First-principles data

Q: What does r2SCAN+rVV10//rev-vdW-DF2 give for formation of cyclo[CCH(O)CH2CH2CCHCH2CH]* and H* from cyclo[CCH(O)CH2CH2CCHCH2CH2]* on the Ru(0001) facet (remark: not checked against measurements)?
A: The reaction energy (each species adsorbed separately) is -0.29 eV.

Task: estimate the DFT (r2SCAN) result for an O atom (bonded to 2 In and 1 Zn; to 2 In and 2 Zn without the defect; 2.68 Å from the defect) at an O vacancy (charge 0; the missing O was bonded to 1 In and 3 Zn; nearest metals In at 1.7 Å, Zn at 1.7 Å, Zn at 1.7 Å, Zn at 2.6 Å and Zn at 3.3 Å) in amorphous In-Zn-O with In:Zn = 1:1 (remark: not checked against measurements; a learned potential made the glass; with the core hole its sign may differ).
Answer: initial-state O 1s binding-energy shift (relative to its element's mean in the defect-free film) -0.40 eV and initial-state O 1s binding-energy shift (relative to the same atom without the defect) -0.40 eV